formula; method; atomic volume [Å³ per atom]
CuAu-I ordered InGaAs2; GGA-PBE; 26.6